DFT results

Formula & Space group & Case & Theory & Remark & Surface energy [J/m2] \\
\hline
(10-10) PbSnSSe surface & R-3m & film 3.6 angstroms in thickness & rSCAN & doubtful: it includes the strain energy of another functional's geometry & 0.40 \\
(100) YHOSe surface & P2_1/m & film 20.6 angstroms in thickness & mBEEF & doubtful: it includes the strain energy of another functional's geometry & 0.46 \\
PdAu2 & R-3m & (11-20) surface, 8.5 Å film & BEEF-vdW & doubtful: it includes the strain energy of another functional's geometry & 1.14 \\
Sr2AgGa & Amm2 & (010) surface, 4.5 Å film & DFT-PBEsol & - & 0.58 \\
(001) Sr5Ca2 surface & C2/m & film 9.1 angstroms in thickness & DFT-HSE06 & doubtful: it includes the strain energy of another functional's geometry & 0.43 \\
(11-20) LiBaP surface & P6_3/mmc & film 4.5 angstroms in thickness & DFT-HSE06 & - & 0.55 \\
(100) KPdH surface & Cmcm & film 13.6 angstroms in thickness & DFT-r2SCAN & - & 0.36 \\
(11-20) CaAu2Al surface & R-3m & film 8.9 angstroms in thickness & PBEsol+D3(BJ) & doubtful: it includes the strain energy of another functional's geometry & 1.48 \\